DFT results

Task: estimate the MACE-MPA-0 (machine-learned potential) result for Al6As5N in R3.
Answer: cell volume per atom 21 Å3/atom

Q: What does SCAN give for GaBN2 in P3m1?
A: The cell volume per atom is 9 Å3/atom.